First-principles data

Within LDA, V4Se7S [P3m1, No. 156] (NM calculation) (remark: doubtful: it includes the strain energy of another functional's geometry) is found to have an energy relative to the ferromagnetically initialized configuration of -81.44 meV per V atom.